First-principles data

With r2SCAN molecular dynamics, we obtain for the recoil ejection of HfCl from the surface of aminated monoclinic HfO2(001), with 3.8 bridging NH2 and 3.8 bridging OH per nm², then modified (NH2 replaced by Cl: 3.8 per nm²) (HfCl with its shared ligands kicked outward normal to the surface, its Hf bonded to 5 surface O atoms and its Cl atoms making 1 bonds to surface Hf, Hf 2.26 Å under the uppermost atom, 1.06 nm², 0 K) (remark: not checked against measurements; may be off, as the trajectory didn't conserve energy well; may be lower, as a weaker kick's trajectory was cut short; it passes close to another atom; the threshold for a recoil of one of its atoms alone could be quite different) an Eth (Hf ejected as HfClO(OH)) of 14.1 eV. With r2SCAN molecular dynamics, we obtain for the recoil ejection of Si2Br5 from the surface of pristine Si(100) in the p(2×2) buckled-dimer reconstruction after an uptake of 13.5 Br atoms nm⁻² (T = 0 K, supercell area 1.18 nm², outward normal recoil of the whole Si2Br5 species, with its Si atom 3.48 Å deeper than the topmost atom and 1 Si–Si bond to the surface) (remark: this method missed its lab check on differences between elements' cohesive energies; may be off, as the trajectory didn't conserve energy well; the threshold for a recoil of one of its atoms alone could be quite different) an energy threshold for recoil-induced ejection (E_thr) of 1.88 eV and a threshold recoil energy as a multiple of the removal energy without relaxation of 0.83.